Relaxed structures from a DFT study of these cases:
- an O vacancy with added H near the interface of amorphous Al2O3 on amorphous SiO2
- an O vacancy near the interface of amorphous Al2O3 on amorphous SiO2

They can include metastable forms and reference structures, such as a clean host or a free molecule. Learned potentials proposed many of the starting structures, and made any amorphous part.

A periodic cell (Al52O148Si35), relaxed in r2SCAN:
235
Lattice="11 0 0 0 11 0 0 0 24.3453" pbc="T T T"
Al 5.429 0.901 0.124
O 4.421 2.321 0.075
Al 2.777 2.961 0.208
Si 8.843 5.116 0.219
Al 5.942 3.628 0.252
O 4.343 8.68 0.267
O 1.237 2.076 0.431
O 3.393 6.097 0.541
O 2.707 10.487 0.612
Al 1.174 0.343 0.796
Al 10.676 2.901 0.836
O 7.594 4.325 0.974
O 8.691 9.431 0.977
Al 9.743 7.844 1.068
O 7.932 8.082 1.106
O 9.542 1.695 1.252
O 9.424 6.042 1.49
O 2.087 8.123 1.571
O 5.189 0.305 1.782
Al 4.3 9.753 1.785
O 2.799 3.502 1.919
O 5.487 3.968 1.971
Al 2.711 6.547 2.037
O 0.072 3.821 2.356
O 10.691 8.372 2.462
Al 7.569 9.239 2.477
O 0.789 10.925 2.529
Al 8.55 1.348 2.581
O 5.785 8.725 2.596
Al 7.1 4.18 2.789
Al 1.345 9.189 2.807
Al 4.204 3.447 2.936
Al 10.052 5.167 2.857
O 7.523 10.949 2.896
O 7.13 2.344 3.117
Al 1.614 3.837 3.217
O 3.179 9.847 3.18
Al 5.965 0.923 3.318
O 1.719 5.669 3.274
O 3.861 6.831 3.419
O 8.653 4.419 3.63
Al 5.548 7.276 3.557
O 6.277 5.604 3.836
O 8.427 8.372 3.824
Al 0.402 0.931 3.931
O 9.694 1.422 3.941
O 4.525 2.008 3.883
O 1.636 2.216 4.112
O 10.2 6.205 4.242
Al 10.251 7.95 4.154
O 3.291 4.139 4.374
O 0.984 8.568 4.458
Al 2.981 5.92 4.729
Al 3.835 10.294 4.722
O 5.522 10.788 4.704
Al 3.202 2.295 5.116
Al 9.136 5.132 5.314
O 6.031 7.771 5.275
Al 9.346 2.384 5.371
O 10.682 3.501 5.398
O 0.259 10.909 5.432
Al 7.9 8.216 5.5
Al 6.226 5.818 5.638
O 3.458 8.812 5.608
O 2.973 0.531 5.669
O 7.996 10.001 5.939
O 8.222 3.597 6
O 7.915 6.4 5.964
Al 1.78 8.345 5.965
O 4.401 6.146 6.066
O 9.813 8.301 6.057
O 1.922 6.594 6.152
Al 6.464 10.834 6.236
Al 9.677 10.424 6.346
Al 1.548 0.142 6.621
O 9.455 1.229 6.672
O 3.381 3.048 6.723
O 10.196 5.519 6.733
Al 4.662 8.117 6.659
O 6.461 1.447 6.786
O 5.924 4.426 6.784
Al 6.987 3.034 7.103
Al 10.853 3.96 7.058
O 5.77 9.464 7.118
Al 4.249 4.583 7.339
O 1.584 9.503 7.35
Al 9.766 6.978 7.554
O 1.183 1.469 7.693
O 1.412 4.247 7.719
Al 1.744 5.954 7.863
O 10.034 10.461 8.109
Al 10.416 1.291 8.299
Al 2.392 2.824 8.275
O 10.004 3.079 8.353
O 3.425 5.821 8.411
O 3.911 8.613 8.365
O 0.383 6.987 8.459
O 8.703 8.087 8.485
O 8.624 5.652 8.742
O 7.235 3.305 8.893
Al 5.601 9.401 8.884
O 4.176 3.571 8.967
Al 2.399 9.312 8.963
Al 8.849 9.689 9.149
O 7.208 10.279 9.219
Al 8.867 4.015 9.338
Al 7.72 6.965 9.418
O 6.138 7.777 9.582
O 4.947 10.934 9.604
Al 5.738 3.593 9.828
O 2.349 10.803 9.918
O 1.822 2.698 9.95
O 10.749 0.987 10.134
Al 3.605 5.282 10.195
O 1.632 5.422 10.21
Al 0.597 6.87 10.243
O 1.845 8.172 10.281
Al 6.562 0.527 10.392
O 5.511 5.211 10.431
Al 1.495 1.181 10.793
O 8.187 1.16 10.771
O 9.424 9.82 10.766
O 9.73 4.098 10.87
O 5.807 2.314 11.046
Si 9.544 0.369 11.135
O 7.712 6.694 11.143
O 3.934 6.829 11.132
Al 3.941 10.761 11.052
Al 5.794 6.885 11.223
O 10.242 7.211 11.197
Al 1.379 3.911 11.295
Si 2.856 7.941 11.614
O 3.213 4.105 11.671
O 3.598 9.287 11.883
O 5.725 10.854 11.854
O 3.001 0.927 12.02
O 7.513 3.901 12.123
O 0.833 2.284 12.188
Si 8.982 7.015 12.161
Si 9.088 4.221 12.359
Si 6.355 2.888 12.526
O 10.027 0.568 12.662
O 0.817 4.873 12.665
O 1.898 7.314 12.729
O 5.953 7.698 12.78
O 9.161 5.674 13.041
O 8.523 8.194 13.152
Si 10.663 1.925 13.296
O 5.243 3.802 13.271
Si 3.636 3.985 13.258
Si 6.022 0.188 13.417
O 6.805 1.623 13.425
O 9.613 3.121 13.386
Si 1.578 5.939 13.573
Si 3.167 1.067 13.658
Si 7.018 8.364 13.788
O 3.038 2.65 13.97
O 3.03 5.282 14.02
O 4.591 0.464 14.108
O 6.825 9.974 14.052
O 2.075 0.196 14.45
O 0.034 1.646 14.831
O 0.657 6.426 14.78
O 6.973 7.718 15.264
Si 1.025 0.639 15.609
Si 0.02 6.543 16.242
O 0.294 10.368 16.232
O 9.855 5.439 16.473
O 10.369 8.007 16.494
O 1.782 1.423 16.775
Si 6.892 7.88 16.866
O 1.224 6.33 17.284
O 5.442 7.366 17.346
Si 10.722 9.34 17.338
O 7.158 9.467 17.257
O 7.848 6.768 17.542
O 8.204 1.228 17.637
O 1.796 3.817 17.713
Si 8.878 5.557 17.773
O 8.207 4.062 17.972
O 3.246 8.388 18.016
Si 1.901 2.275 18.123
O 9.48 10.002 18.11
Si 8.003 10.621 18.082
Si 1.938 5.312 18.296
O 3.492 5.758 18.354
Si 4.271 7.189 18.408
O 0.737 8.972 18.524
Si 8.058 2.568 18.619
O 3.342 1.98 18.802
O 9.799 6.122 18.986
Si 2.225 9.011 19.096
O 0.787 1.802 19.225
O 6.59 2.316 19.294
O 2.615 10.535 19.367
O 7.283 10.766 19.537
O 1.178 5.333 19.733
Si 3.355 0.832 19.948
O 9.134 2.518 19.851
O 4.768 7.352 19.955
Si 6.379 0.959 20.177
O 4.859 0.474 20.28
Si 10.734 5.856 20.284
O 2.376 8.108 20.431
Si 0.841 1.483 20.834
O 9.83 4.806 21.098
O 2.433 1.349 21.2
Si 9.631 3.245 21.229
Si 3.74 7.652 21.192
O 0.042 0.171 21.304
O 0.009 7.024 21.324
O 0.091 2.667 21.634
O 6.74 1.256 21.697
O 4.295 8.927 22.041
O 3.615 6.402 22.201
Si 7.151 6.621 22.285
O 9.986 9.108 22.282
O 8.507 3.005 22.369
Si 0.084 7.95 22.642
Si 10.259 10.643 22.645
Si 7.806 1.63 22.821
O 8.883 0.46 22.911
O 1.604 8.442 22.946
O 6.463 7.892 23.121
O 2.699 4.17 23.347
Si 5.323 9.001 23.296
O 8.177 5.998 23.418
O 5.304 4.847 23.537
Si 3.757 5.379 23.468
O 5.787 10.503 23.551
O 10.589 7.32 24.022
O 0.127 10.681 23.984
O 6.864 1.988 24.148
O 10.054 4.154 24.185
Al 2.536 8.822 24.314
